HISS run on C dangling bond with three Si back-bonds and added NH2 near the SiO2 interface on the polar faces of 4H-SiC, distance from interface 2 1.0 Å, within 4H-SiC, (000-1) C-face in contact with SiO2 (remark: one site in one model; a lower structure may be missing; its depth differs with its charge; the same calculation in HSE06 missed its lab check) finished: ε(+1/0) − E_VBM, 4H-SiC = 0.76 eV
HSE06 run on missing As atom with added O near the Al2O3-on-As-terminated-GaAs(001) interface, 0.7 Å deep in GaAs, interface 1, top As-terminated GaAs(001)/Al2O3 interface (remark: one site in one model; includes a wider rearrangement of the stack; the defect moves or rebonds away from this site; not checked against measurements) finished: oxygen binding energy (positive when bound, relative to the free atom) for a charge-conserving reaction at q = -1 = 7.59 eV, energy released on binding a free O atom with the Fermi level in the middle of the GaAs band gap = 7.59 eV, O binding energy E_b (free-atom reference, positive if bound, E_F at the GaAs CBM) = 7.59 eV
r2SCAN run on amorphous InGaZnO_x (In/Ga/Zn molar ratio 1/2/1), In atom (bonded to 6 O; 3.64 Å from the defect) at interstitial H (charge -1; as a hydroxyl; nearest metals Ga at 2.5 Å, Ga at 2.5 Å, Ga at 2.8 Å, In at 2.8 Å and In at 3.0 Å) (remark: not checked against measurements; a learned potential made the glass; it may ionize in a larger cell; metals trap two of the electrons, and in HSE06 such forms are almost never as stable as charge +1; includes a lasting rearrangement of the glass; without the cell's charged background, about 0.2 eV higher per unit of positive charge; with the core hole its sign may differ) finished: initial-state ΔBE(In 1s) vs. the In mean in the defect-free film = -0.33 eV, initial-state In 1s core-level binding energy shift relative to the same atom in the defect-free structure = 0.13 eV
LDA run on parallel bilayer of GaSe-type AlSe in AbbA BccB stacking, stacking order: bottom → top, anions: uppercase (remark: not checked against measurements) finished: interlayer spacing d (between the facing atomic planes) = 3.174 Å, potential step ΔV (upper minus lower vacuum) = -1.4 mV, rigid-layer shear mode frequency = 15.1 cm^-1, wavenumber of the rigid-layer breathing mode = 28.9 cm^-1, ⟨φ⟩_top − ⟨φ⟩_bottom (layer averages of the electrostatic potential at the atoms) = -3.3 mV
ωB97X-D3(BJ) run on the product complex of the gas-phase ligand exchange MoCl5 + In(CH3)3 → Mo(CH3)Cl4 + In(CH3)2Cl, doublet finished: In–Cl distance (bond formed in the reaction) = 2.53 Å, MBO of the In–Cl bond that forms in the reaction = 0.46
DD-PBE0 on HSE06 geometries run on rutile tin dioxide (P42/mnm), Zn_Sn–Nb_Sn complex, charge 0, spin 1/2, about Cs symmetry, nucleus: Sn with 6 O at 2.01 to 2.14 Å, 2.14 Å from the atom with the most spin finished: Voronoi spin population of the atom = -0.006 electrons
r2SCAN run on monoclinic hafnium oxide (P21/c), F_i–Ti_Hf complex, charge state -1 (remark: such values missed their lab check) finished: O 1s binding energy shift relative to defect-free bulk in the initial-state approximation (single atom 1.3 Å from the defect centre) = -0.27 eV, O 1s binding energy shift relative to defect-free bulk in the initial-state approximation (single atom 2.0 Å from the defect centre) = -0.13 eV, O 1s binding energy shift relative to defect-free bulk in the initial-state approximation (single atom 2.1 Å from the defect centre) = -0.47 eV, O 1s binding energy shift relative to defect-free bulk in the initial-state approximation (single atom 2.2 Å from the defect centre) = 0.13 eV, O 1s binding energy shift relative to defect-free bulk in the initial-state approximation (single atom 2.8 Å from the defect centre) = -0.32 eV, O 1s binding energy shift relative to defect-free bulk in the initial-state approximation (single atom 3.0 Å from the defect centre) = 0.15 eV
vdW-DF2 run on SiMe3Cl adsorbed on bare Ru(10-10), coverage 1.09 per nm², reacted: split into SiC2H6 (on Ru), CH3 (on Ru) and Cl (on Ru), 1 Si-C and 1 Si-Cl bonds opened (remark: the same calculation in r2SCAN+rVV10 missed its lab check; other products may be lower) finished: reactive adsorption energy from the gas (negative if exothermic) = -1.17 eV
LC-ωPBE-D3(BJ)/SMD//B3LYP-D4 run on Hf-O bond scission by aqueous HF2⁻ in HfF3-OSi(OH)3 (a model cluster for Hf silicate), 3 additional explicit water molecules, 1 M etchant, pathway in which the metal first binds the incoming group (remark: this method missed its lab check; includes the metal's uptake of water; the metal may hold too few waters; forms with a further bridge, which can be much lower, were left out) finished: ΔG_TS4 relative to the sum of the isolated reactants (Hf-O scission, T = 25 °C) = -98.1 kJ mol⁻¹
r2SCAN on r2SCAN+rVV10 geometries run on clean Cu(100) surface, C atom (bonded to 3 H and N; one of 6 alike) of intact adsorbed HfCp(NMe2)3, 0.99 nm⁻² coverage finished: C Bader charge (ground state) = 0.28 e, QTAIM charge of C in the presence of the core hole, including the hole's charge = -0.80 e, Bader electrons gained by the adsorbate upon core-hole creation (overestimates the charge transfer) = 0.56, range (max − min) of C 1s shifts over like atoms in the initial-state approximation = 0.12 eV
r2SCAN+rVV10 run on freestanding ZrO2 membrane with (011) faces and 8 cation layers, derived from the polar oIII polymorph (Pca2_1), polar axis ∥ c, 3 O removed and 3 NH put in instead at each surface of a 38 Å² cell (remark: not checked against measurements; includes the effect of the field from its faces' net charge; the bare film is only metastable) finished: E_sub per O replaced by NH (referenced to the clean slab, NH3 consumed, H2O formed, negative if favored) = 0.966 eV
LAK on r2SCAN geometries run on gallium zinc oxide (amorphous, 2 Ga per 1 Zn), O atom (bonded to 2 Ga and 1 Zn; 3.16 Å from the defect) at an O vacancy holding one H (charge +1; as H on metal; the missing O was bonded to 3 Ga; nearest metals Ga at 1.7 Å, Ga at 2.1 Å, Ga at 3.0 Å, Ga at 3.0 Å and Zn at 3.1 Å) (remark: such values missed their lab check; a learned potential made the glass) finished: NQCC C_Q for ¹⁷O = -4.36 MHz
r2SCAN run on aluminum nitride, Va_N–Be_Al complex, total spin moment of 1 μB in the +1 charge state and 0 μB in the 0 charge state (remark: such barriers missed their lab check, and real ones can be far lower) finished: height of the crossing point above the initial-state minimum in the configuration coordinate diagram, electron capture at q = +1 = 1.48 eV, Marcus activation energy for electron capture by the defect in charge state +1 = 1.53 eV, ΔE_b for h⁺ capture (Marcus), initial charge state 0 = 0.00 eV
LAK on r2SCAN geometries run on indium zinc oxide (amorphous, 5 In per 1 Zn), O atom (bonded to 4 In; 3.06 Å from the defect) at an O vacancy holding one H (charge -1; as H on metal; the missing O was bonded to 4 In; nearest metals In at 1.9 Å, In at 2.0 Å, In at 2.3 Å, In at 2.9 Å and Zn at 3.7 Å) (remark: such values missed their lab check; a learned potential made the glass; it may ionize in a larger cell; metals trap two of the electrons, and in HSE06 such forms are almost never as stable as charge +1) finished: NQCC C_Q for ¹⁷O = 2.25 MHz
DD-r2SCAN run on gallium phosphide, point defect Rh_Ga, total spin moment of 3 μB in the -1 charge state and 2 μB in the -2 charge state (remark: such values missed their lab check) finished: luminescence band width at 0 K for capture of an electron by the defect with charge -1 = 0.14 eV, free-to-bound emission linewidth at 0 K (hole capture in charge state -2) = 0.15 eV
rev-vdW-DF2 run on formation of W(s), 2 BF3(g) and 3 H2(g) from WF6(g) and B2H6(g) (remark: this method missed its lab check, putting depositions too far uphill) finished: reaction energy (electronic) = -3.50 eV, thermodynamic driving force as ΔG of reaction at 200 °C, each gas at 1 bar = -5.57 eV, thermodynamic driving force as ΔG of reaction at 300 °C, each gas at 1 bar = -5.94 eV, thermodynamic driving force as ΔG of reaction at 400 °C, each gas at 1 bar = -6.31 eV
HSE06 at r2SCAN's lattice run on A-type lanthanum oxide, H_i–Va_La complex, charge -2, C1 but nearly Cs symmetry, local vibrational mode: the 2nd highest of 3, a bend or wag of H across its bond to O finished: wave number within the harmonic approximation = 639 cm^-1
HSE06 run on gallium arsenide, Se_As–O_As complex, charge +1, spin 1/2, about Cs symmetry, nucleus: As with 4 Ga at 2.45 to 2.46 Å, 6.22 Å from the atom with the most spin, mean of 2 alike (remark: this charge is never the stable one; the isotropic part lacks core polarization; in a test radical the isotropic part was over 25% off the all-electron value) finished: A_iso(⁷⁵As) = 42.6 MHz, ⁷⁵As anisotropic hyperfine constant b (A∥ = a + 2b) = 6.23 MHz
r2SCAN ΔSCF run on cadmium telluride, point defect Au_Cd, charge -1, atom: Te with 1 Au at 2.75 Å and 3 Cd at 2.81 Å, 2.7 Å from the defect (remark: such values missed their lab check, which had only other elements) finished: Te 3d XPS chemical shift relative to the defect-free host = -0.41 eV, initial-state Te 3d binding-energy shift with respect to the pristine crystal = -0.34 eV, final-state term of the Te 3d CLS (referenced to the defect-free bulk) = -0.07 eV
PBEsol run on titanium diboride (P6/mmm), AlB2 prototype, [2-1-10] tensile loading, all other stresses zero finished: true stress at 1% tensile strain = 6.37 GPa, true stress at 2.5% tensile strain = 15.3 GPa, true stress at 5% tensile strain = 28.8 GPa, true stress at 7.5% tensile strain = 40.5 GPa, true stress at 10% tensile strain = 50.4 GPa, true stress at 12.5% tensile strain = 58.5 GPa
PBEsol run on hydroxylated α-cristobalite SiO2(101) (single silanols, 4.9 OH/nm²), band of the antisymmetric Ir-C stretch of CH bonded to two C and Ir (mixed with the rock of CH2 bonded to two C; the lower in wavenumber of 2 such; one mode per cell) at the reacting site after the step O-H* + Ir(EtCp)(cod) → O-Ir(cod)* + EtCpH (cod = 1,5-cyclooctadiene), simulation cell of 1.6 nm² (remark: such values missed their lab check in r2SCAN+rVV10; another conformer than in r2SCAN+rVV10; the product may have lower forms) finished: wave number (harmonic) = 426 cm^-1
PBEsol ΔSCF on HSE06 geometries run on amorphous SiO2 on an amorphous InGaZnO4 substrate (structural model 2), Si atom (bonded to 3 O at 1.62 to 1.63 Å and 1 Si at 2.37 Å; 1.2 Å from the defect's centre; 5.2 Å into the amorphous SiO2 from the interface) at an O vacancy (charge 0; 5.7 Å into the amorphous SiO2 from the interface) in a stack (remark: atoms' shifts narrowly missed their lab check; one small model of the interface; the frozen core made Si's shifts 12% too large in test molecules) finished: Si 2p binding energy shift with respect to the same atom without the defect = -0.61 eV, initial-state Si 2p binding energy shift relative to the same atom in the defect-free structure = -0.21 eV, final-state contribution to the Si 2p core-level shift relative to the same atom without the defect = -0.40 eV
r2SCAN+rVV10 run on bare InP(110), band of the symmetric N-C stretch of CH3 bonded to N (one mode per cell) at the reacting site after the step SiMe3(NMe2) → SiMe3* + NMe2*, 1.5 nm² cell (remark: not checked against measurements; the product may have lower forms) finished: IR intensity per cell with the field normal to the surface = 15 km/mol
HSE06 run on beta-Ga2O3 (C2/m), C on O's site next to a vacancy of O, charge -1, spin 1/2, on the O site with 3 Ga at a mean 1.91 Å and the O site with 4 Ga at a mean 2.01 Å, about Cs symmetry, nucleus: Ga with 3 O at 1.86 to 1.89 Å, with the most spin (remark: this charge is never the stable one; the isotropic part lacks core polarization) finished: ⁶⁹Ga isotropic hyperfine coupling = 3193 MHz, ⁶⁹Ga anisotropic hyperfine parameter b (A∥ = a + 2b) = 86.4 MHz
r2SCAN+rVV10 run on amorphous silicon oxycarbide with 9% C and no H (modelled as Si42C10O64), reaction Si-O + HBr → Si-Br + H-O of one molecule with one Si-O bond, at one 1.63 Å bond picked as typical, with the attacked Si bonded to 4 O, and the leaving O to 2 Si at an angle of 134° to the bond (remark: barely checked against measurements; the glass is a bond-switching model; probably about 0.2 eV too low, to judge by coupled cluster on molecules; the attacked bond doesn't fully break) finished: E(TS) − E(free molecule) − E(empty glass) = 1.90 eV, barrier height from the molecule's lowest-energy configuration adjacent to the bond = 2.30 eV
rev-vdW-DF2 run on Ge(111) with each topmost Ge atom capped by a single Cl, band of the Ge-Cl stretch of Cl bonded to Ge (9 modes per cell), simulation cell of 1.2 nm² (remark: not checked against measurements) finished: IR intensity per cell with the field normal to the surface = 45 km/mol
r2SCAN run on Si2N2O (Cmc21), Ag migration by the interstitial mechanism, path: the lowest for long-range travel along one line, charge +1 (remark: not checked against measurements) finished: E_m(ΔV/V_0 = -1.5%, hydrostatic strain) = 0.737 eV, E_m(ΔV/V_0 = +1.5%, hydrostatic strain) = 0.599 eV, hopping barrier for (001) biaxial strain of -2% = 0.859 eV, hopping barrier for (001) biaxial strain of +2% = 0.518 eV, activation energy for migration with uniaxial stress along [100] giving -1% strain = 0.661 eV, activation energy for migration with uniaxial stress along [100] giving +1% strain = 0.674 eV
TASK run on near-interface Ge vacancy, SiO2 on relaxed (001) Si0.25Ge0.75, 3.3 Å deep in Si0.25Ge0.75 from interface 2, site coordinated by 3 Ge and 1 Si (remark: one site in one model; one charge is only metastable; the defect moves or rebonds away from this site; a nearby site is lower; a lower state of another sort isn't counted; its rebonding leaves an atom further out short of a bond; not converged with the cell's size; the same calculation in HSE06 missed its lab check) finished: defect transition level (-2/-4) above E_V of Si0.25Ge0.75 = 0.86 eV
TASK run on V_O defect in the vicinity of the interface between Al2O3 and the As-terminated (001) surface of In0.5Ga0.5As, 1.3 Å into the amorphous Al2O3 from interface 2, the lower As-terminated (001) face of In0.5Ga0.5As against Al2O3, at a site bonded to 3 Al (remark: one site in one model; includes a wider rearrangement of the stack; not converged with the cell's size; a lower structure may be missing; the same calculation in HSE06 missed its lab check) finished: disproportionation energy U_eff for 2 D^q → D^(q+1) + D^(q−1), q = +1 = -1.56 eV
binary-encounter-Bethe (BEB) theory on G0W0 levels//ωB97X-D3(BJ) run on gaseous Te(OEt)2, name: diethoxotellurium (remark: this method missed its lab check) finished: maximum total EI cross section = 20.5 Å²
r2SCAN with half a core hole run on low-density non-crystalline InGaZnO4 (mass density 4.75 g/cm³), O atom (neighbours Ga at 1.80 Å (which has 4 O), Zn at 1.95 Å (4 O), In at 2.13 Å (5 O)), defect-free, melt-quenched sample 7, broadened by 1 eV, energy scale aligned to the experimental peak of ZnO (remark: not checked against measurements; a learned potential made the glass) finished: maximum cross-section σ_max of the 1st of 2 O K-edge absorption peaks = 1.22 Mb, O K-edge XAS intensity at the top of peak 2 of 2 (as a cross section) = 0.66 Mb
r2SCAN ΔSCF run on gallium nitride, Zn_Ga–Sc_Ga complex, charge -1, atom: N with 2 Ga at 1.90 Å, 1 Zn at 2.02 Å and 1 Sc at 2.03 Å, 2.0 Å from the defect (remark: such values missed their lab check) finished: N 1s XPS chemical shift relative to the defect-free host = -1.22 eV, initial-state N 1s binding-energy shift with respect to the pristine crystal = -1.24 eV, final-state term of the N 1s CLS (referenced to the defect-free bulk) = 0.02 eV